Computed values

## aqueous-phase [Cu(C8H4O4)(H2O)4], square pyramidal, doublet, ligand bound by 1 carboxyl O; ligand, in any protonation state: phthalate
ωB97M-V/SMD//B3LYP-D4 with 12 explicit outer waters results
Σq_IAO(outer H2O): 0.05 e

## amorphous indium zinc oxide with an atomic In:Zn ratio of 1:5, In atom (neighbours O at 2.03, 2.10, 2.12 and 2.20 Å; nearest metal Zn at 2.86 Å; 1.77 Å from the defect) with the most spin in its sphere at an O vacancy with one H 3.3 Å away (charge 0; as H on metal; the missing O was bonded to 4 Zn; the metals nearest to the vacant site are In at 1.8 Å, Zn at 2.0 Å, Zn at 2.1 Å, In at 2.5 Å and Zn at 3.4 Å)
DFT-r2SCAN results
remark: not checked against measurements; a learned potential made the glass; it may ionize in a larger cell; this method's Ga and In couplings were 30 to 70% too small in two measured radicals; the isotropic part lacks core polarization; this form is never the stable one in HSE06
¹¹⁵In isotropic hyperfine coupling constant: 1024 MHz
smallest-magnitude eigenvalue of the In-115 hyperfine matrix: 958 MHz
principal ¹¹⁵In hyperfine coupling constant of intermediate magnitude: 959 MHz
largest-magnitude principal value of the ¹¹⁵In hyperfine tensor: 1154 MHz